{"compound": "MoSi2N4", "space_group": "P63/mmc, no. 194", "method": "DFT (r2SCAN)", "shear modulus G [GPa]": 80, "elastic modulus (E) [GPa]": 193}
{"compound": "SiSe2", "space_group": "I-4, no. 82", "method": "DFT (r2SCAN)", "shear modulus G [GPa]": 3, "elastic modulus (E) [GPa]": 7}
{"compound": "La2ThSi6CN10", "space_group": "Cmm2, no. 35", "method": "DFT (r2SCAN)", "shear modulus G [GPa]": 97, "elastic modulus (E) [GPa]": 241}
{"compound": "In2SiCl6", "space_group": "Fm-3m, no. 225", "method": "r2SCAN+rVV10", "shear modulus G [GPa]": 11, "elastic modulus (E) [GPa]": 29}
{"compound": "Sc3ZrON3", "space_group": "Pm-3m, no. 221", "method": "DFT-PBEsol", "shear modulus G [GPa]": 167, "elastic modulus (E) [GPa]": 403}
{"compound": "mullite-type Bi2Fe4O9", "method": "r2SCAN+U", "shear modulus G [GPa]": 45, "elastic modulus (E) [GPa]": 116}
{"compound": "Sr2Ir", "space_group": "Fm-3m, no. 225", "method": "DFT (r2SCAN)", "shear modulus G [GPa]": 17, "elastic modulus (E) [GPa]": 45}
{"compound": "CaSc2Hf3Co4Bi4Te2", "space_group": "P3m1, no. 156", "method": "DFT (r2SCAN)", "shear modulus G [GPa]": 52, "elastic modulus (E) [GPa]": 131}